{"formula": "3C-SiC", "sg": "F-43m", "case": "vanadium (V, which isn't a vacancy) on Si's site, 3C polytype, charge 0, spin 1/2, about D2d symmetry, nucleus: Si with 4 C at 1.88 to 1.89 Å, 3.09 Å from the atom with the most spin, mean of 4 alike", "xc": "HSE06", "remark": "the isotropic part lacks core polarization", "Fermi-contact hyperfine coupling a for silicon-29 [MHz]": -0.52, "anisotropic ²⁹Si hyperfine constant b (A∥ = a + 2b) [MHz]": -0.41}
{"formula": "diamond cubic Si", "sg": "Fd-3m", "case": "S on Si's site next to interstitial Ni, charge +1, spin 1/2, about C1 symmetry, nucleus: Si with 1 Ni at 2.28 Å and 3 Si at 2.31 to 2.34 Å, 2.28 Å from the atom with the most spin", "xc": "r2SCAN on HSE06 geometries", "remark": "the isotropic part lacks core polarization", "Fermi-contact hyperfine coupling a for silicon-29 [MHz]": -43.1, "anisotropic ²⁹Si hyperfine constant b (A∥ = a + 2b) [MHz]": -21.6}